DFT results

According to DFT (LDA), ZrIr$_2$Li (P4/mmm, tetragonal) (on the lattice of ZrIr2Zn) has a mean density of states in a window of roughly ±0.2 eV centred on E$_F$ of 0.560 states/eV per atom. According to LAK, Zn$_2$Ge$_2$Bi$_3$As (C2, monoclinic) (on the lattice of Zn2Sn2Bi3As) has a mean density of states in a window of roughly ±0.2 eV centred on E$_F$ of 0.056 states/eV per atom. At the DFT-r2SCAN level, TaRh$_2$Al (P4/mmm, tetragonal) (on the lattice of WRh2Al) shows a mean density of states in a window of roughly ±0.2 eV centred on E$_F$ of 0.437 states/eV per atom and a mean carrier speed at the Fermi energy of 6.728 10⁵ m/s. According to SCAN, CaLuS$_2$ (R$\bar{3}$m, rhombohedral) has a mean density of states in a window of roughly ±0.2 eV centred on E$_F$ of 0.311 states/eV per atom and a mean carrier speed at the Fermi energy of 7.091 10⁵ m/s. At the DFT-HSE06 level, SrMgSi$_4$ (P6/mmm, hexagonal) shows a mean density of states in a window of roughly ±0.2 eV centred on E$_F$ of 0.360 states/eV per atom. At the r²SCAN+rVV10 level, TiTe$_2$ (R$\bar{3}$m, rhombohedral) shows a mean density of states in a window of roughly ±0.2 eV centred on E$_F$ of 0.412 states/eV per atom and a mean carrier speed at the Fermi energy of 4.016 10⁵ m/s. According to DFT-PBEsol, NbCoMo4 (Cmm2) (+2.4% biaxial strain in the (001) plane) has a mean density of states in a window of roughly ±0.2 eV centred on E$_F$ of 0.760 states/eV per atom, an elastic strain energy of 19.59 meV per atom and an average in-plane normal stress (+ tensile, − compressive) of 8.441 GPa. According to DFT-HSE06, CaScSe$_2$ (P4/mmm, tetragonal) (on the lattice of CaYSe2) has a mean density of states in a window of roughly ±0.2 eV centred on E$_F$ of 0.304 states/eV per atom and a mean carrier speed at the Fermi energy of 7.879 10⁵ m/s.